DFT results

We ran r²SCAN on a (001)-oriented surface of monoclinic Ga2Si2O7 in P2_1/c, no. 14 and found that its surface formation energy is 0.94 J m⁻².

When tetragonal HfTaAu in P4/nmm, no. 129 is calculated with r²SCAN, the ΔHf is -0.36 eV per atom.